Simulation summary

Q: What does LAK on r²SCAN geometries give for F-43m GaAs containing 3.4×10²⁰ cm⁻³ of Sb_As defects (1.56% of As sites) (neutral dopants in a periodic supercell, undoped r2SCAN lattice parameters, without SOC) (remark: not checked against measurements)?
A: The CB velocity ratio (doped/undoped, corrected for zone folding, at the E$_F$ expected for 1 e⁻ per dopant) is 1, the spectral weight retained by the unfolded CB at the energy that one electron per dopant would fill it to is 99 %, the contribution of antimony orbitals to the conduction band at the hypothetical Fermi surface for one electron per dopant is 0.4 % and the host CB weight on the substitution site before doping (at E$_F$ for one electron per dopant) is 0.6 %.

Task: estimate the TASK on r²SCAN geometries result for MgZnO$_2$ (Pmc21) with 12.5% of the Mg sites occupied by Ge (2.6×10²¹ cm⁻³) (chemically ordered alloy, periodic neutral impurities, r2SCAN lattice of the undoped host, spin-orbit coupling neglected) (remark: not checked against measurements; the host is distorted throughout the cell).
Answer: CB velocity ratio (doped/undoped, corrected for zone folding, at the E$_F$ expected for 1 e⁻ per dopant) 0.78, spectral weight retained by the unfolded CB at the energy that one electron per dopant would fill it to 72 %, contribution of germanium orbitals to the conduction band at the hypothetical Fermi surface for one electron per dopant 8.3 % and host CB weight on the substitution site before doping (at E$_F$ for one electron per dopant) 0.8 %

Q: What does r²SCAN on r²SCAN+rVV10 geometries give for hexagonal 2H-MoTe$_2$ (P63/mmc) with Te sites 1% occupied by P (2.6×10²⁰ dopants/cm³) (layered crystal in bulk form, neutral dopant superlattice, r2SCAN+rVV10 cell parameters of the undoped host, SOC excluded) (remark: not checked against measurements)?
A: The band velocity ratio to the undoped crystal, valence band, unfolded from the dopant superlattice, at the one-hole-per-dopant level is 0.88, the unfolded VB spectral weight retention at the one-hole-per-dopant level is 67 %, the P site projection of the valence band at the Fermi level of one hole per dopant is 3.6 % and the replaced-atom fraction of the undoped host valence band at the level that one hole per dopant would reach is 0.3 %.

Q: What does r²SCAN give for F-43m AlP containing 3.8×10²⁰ cm⁻³ of Be_Al defects (1.56% of Al sites) (neutral dopants in a periodic supercell, undoped r2SCAN lattice parameters, without SOC) (remark: not checked against measurements)?
A: The zone-folding-corrected Fermi velocity ratio v$_F$(doped)/v$_F$(undoped band) is 0.97, the spectral weight of the unfolded band at the Fermi surface is 93 %, the Be-projected weight of the band at E$_F$ is 0.9 % and the pre-doping band weight on the replaced atom at E$_F$ is 0.3 %.

Task: estimate the LAK on r²SCAN geometries result for F-43m CdTe containing 2.3×10²⁰ cm⁻³ of Cl_Te defects (1.56% of Te sites) (without spin-orbit coupling, r2SCAN+rVV10 cell size and shape kept as before doping, periodically spaced neutral dopants) (remark: not checked against measurements).
Answer: zone-folding-corrected Fermi velocity ratio v$_F$(doped)/v$_F$(undoped band) 0.92, spectral weight of the unfolded band at the Fermi surface 70 %, Cl-projected weight of the band at E$_F$ 2.5 % and pre-doping band weight on the replaced atom at E$_F$ 0.9 %